First-principles data

With transition-state theory on r2SCAN+rVV10 (no better than guessing on published processes), we obtain for the initial uptake of bis(cyclopentadienyl)cobalt after the inhibitor (dimethylamino)trimethylsilane (100 Pa; a full layer wherever it stays) on Cu(111) (clean) vs. a-SiO₂ (4.1 OH nm⁻²) (under 10 Pa of precursor) (remark: this method missed its lab check on sticking probabilities; first steps on ideal surfaces, not a film's selectivity; one patch of a glass that a learned potential made; the slab has a lower form; this approach missed its lab check on selectivity; uptake on Cu(111) may be too high; uptake on SiO2 is rough) a log10[uptake rate on Cu(111) / uptake rate on SiO₂] at 150 °C of 30.5 and a log10[uptake rate on Cu(111) / uptake rate on SiO₂] at 250 °C of 24.6.
Calculations on polar orthorhombic (Pca21) ZrO2 with Sc on 6.25% of the cation sites and compensating vacancies on 1.56% of the O sites ((111) film at +2% biaxial strain, one quasi-random Zr30Sc2O63 cell, lowest unconstrained path found for polarization reversal in 32 formula units) with LDA (remark: not checked against measurements) yield a barrier height for polarization switching of 11.4 meV per formula unit.
Calculations on the ethylenediamine-assisted hydrolysis of the Si–Si bond in the silicon cluster model SiH₂(SiH₃)-SiH₃ in aqueous solution (3 added explicit waters, c(etchant) = 1 mol/L, along the associative path) with PBE0-D3(BJ)/SMD//B3LYP-D4 (remark: this method missed its lab check) yield a ΔG(TS4) vs. separated reactants (H transfer, 25 °C) of 60.8 kJ/mol and a Gibbs free energy change from the separated reactants to the product complex at 25 °C of -27.3 kJ/mol.
With HSE06-D3(BJ)//r2SCAN+rVV10, we obtain for the etch reaction ZrF4(s) + 2 H2(g) → ZrH2F2(g) + 2 HF(g) of bulk ZrF4 in C2/c (remark: only r2SCAN+rVV10 has a lab check's verdict) an overall ΔE per removed atom of 6.54 eV.